DFT (r2SCAN) predicts that Sr2Cu3AgP4 (P-4m2, tetragonal) has a bulk modulus B_0 of 90 GPa.
DFT (r2SCAN) predicts that Er2Ni12P7 (P-6) has a bulk modulus B_0 of 189 GPa.
DFT (r2SCAN) gives Hf4NiPt3 (Pm, monoclinic) a bulk modulus B_0 of 182 GPa.
DFT (r2SCAN) predicts that MgUB2O7 (Pbcm, orthorhombic) has a bulk modulus B_0 of 96 GPa.